Computed values

At the HSE06-D3(BJ)//r²SCAN+rVV10 level, a neutral Sb atom on N's site in bare InN(10-10) surface (1.61 nm² simulation cell) (remark: r2SCAN+rVV10 missed its lab check; includes a rearrangement of the surface) shows an E(layer 3) − E(layer 6) of -0.49 eV.